Calculated properties

- Ag2O (P-3m1), same cell size and shape as Ag2F: PET-OMat-S (machine-learned potential) C44 13.99 GPa, VRH Poisson's ratio 0.319, polycrystalline longitudinal sound velocity 3.134 km s⁻¹, speed of sound (shear waves, polycrystal) 1.615 km s⁻¹, θD^el 216.1 K; vs experiment: unstrained Ag2O (Pn-3m): Debye temperature = 90 K
- Sr3Si2Sb4 (C2/c): PBEsol+D3 (remark: doubtful: it includes the strain energy of another functional's geometry) formation energy from the elements -0.68 eV atom⁻¹
- LiAgGa2 (Fm-3m), on the lattice of LiPdGa2: vdW-DF2 calculated energy gap 0.00 eV
- RuNbO4 (Cmmm): PET-OMat-S (machine-learned potential) (remark: without LO-TO splitting) ω_max(Γ) 643 cm^-1
- Cd2SSe (P-4m2), +2% uniaxial strain along [100]: Stillinger-Weber (force field) (remark: without LO-TO splitting) ω_max(Γ) 367 cm^-1
- FeCoGeSi (P2_1), (001) in-plane biaxial strain of +0.5%: GGA-PBE largest Si–ligand distance in the first coordination shell 2.879 Å, lattice strain Δd/d0 of the (001) planes -0.416 %
- Ta2WC3 (C2/m), at 15 GPa: r²SCAN DOS within ~0.4 eV of EF 0.335 states/eV per atom
- A15 Ta3Ge (Pm-3n): GGA-PBE DOS within ~0.2 eV of EF 1.120 states/eV per atom